Simulation summary

Q: What does r2SCAN+U give for CsO4Rb2U (C2/m)?
A: The total magnetic moment per atom is 0.00 μB/atom.

Task: estimate the r²SCAN result for CFe2Si2Sr2 (C2/m).
Answer: bulk modulus B_0 53 GPa

Task: estimate the r2SCAN+rVV10 result for C7H8N2 (I-4).
Answer: ⟨V_Bader⟩(C) 10.4 Å^3, ⟨V_Bader⟩(H) 5.1 Å^3 and ⟨V_Bader⟩(N) 17.1 Å^3

Task: estimate the r²SCAN result for CoCuP (P4/nmm).
Answer: magnetization 0.14 T and spin polarization at E_F 39 %

Q: What does r²SCAN give for Ca2PdPtZn (Imm2)?
A: The absolute value of the nuclear quadrupole coupling constant of palladium is 236 MHz, the highest-frequency Pd NQR line is 65.2 MHz, the principal component of the electric field gradient at the zinc site is 8.94 ×10²¹ V/m², the η_Q(Zn) is 0.63, the absolute value of the nuclear quadrupole coupling constant of zinc is 26.4 MHz and the highest-frequency Zn NQR line is 7.42 MHz.

Task: estimate the r²SCAN result for CuDyPb (P63mc).
Answer: electronic DOS at the Fermi energy 0.12 per eV per atom

Task: estimate the r²SCAN result for BeRh4Si2 (P4/mmm).
Answer: mean imaginary part of the interband dielectric function from 800 to 2500 nm 14

Q: What does r²SCAN give for F6FrRbTe (P3)?
A: The ⟨V_Bader⟩(Fr) is 39.2 Å^3, the ⟨V_Bader⟩(Rb) is 26.1 Å^3, the ⟨V_Bader⟩(Te) is 14.2 Å^3 and the ⟨V_Bader⟩(F) is 15.6 Å^3.

Q: What does r2SCAN+rVV10 give for C19H14Cl3N2ORh (P-1)?
A: The principal component of the electric field gradient at the rhodium site is -6.34 ×10²¹ V/m², the η_Q(Rh) is 0.08, the principal component of the electric field gradient at the oxygen site is -1.08 ×10²¹ V/m², the η_Q(O) is 0.73, the absolute value of the nuclear quadrupole coupling constant of oxygen is 0.669 MHz and the highest-frequency O NQR line is 0.185 MHz.

Q: What does r²SCAN give for CuLa4Pd3 (Pmm2)?
A: The ħω_p (intraband, unscreened) is 4.16 eV, the smallest principal Drude plasma energy ħω_p is 3.49 eV, the lowest bulk plasmon energy is 10.82 eV, the −ε′/ε″ (633 nm) is 0.13, the solar absorptance of an opaque sample is 44 % and the visible light transmittance of a 10 nm film is 34 %.

Q: What does r²SCAN give for ZrAu6Zn5 (Cmmm)?
A: The ρλ product along the least favorable axis is 26.6 ×10⁻¹⁶ Ω m².

Task: estimate the r2SCAN + SOC result for F6PdRb2 (Fm-3m).
Answer: spin splitting of the valence band 0.00 meV, spin-splitting parameter α of the valence band 0.00 eV Å, spin splitting of the conduction band 0.00 meV and spin-splitting parameter α of the conduction band 0.00 eV Å